Calculated properties

TaNb2N3 [R32] by PET-MAD-S 1.6 (machine-learned potential) (remark: without LO-TO splitting) => maximum zone-center phonon frequency (no LO-TO splitting) 560 cm-1